rutile TiO2 supercell (8 formula units) with 1 Sn substituting for Ti, epitaxial (110) film at +2% misfit strain, monoclinic Cm / r2SCAN+rVV10 (remark: not checked against measurements) / fraction of O character at the top of the valence band 0.99 / Ti contribution to the conduction band minimum 0.90 / O contribution to the conduction band minimum 0.06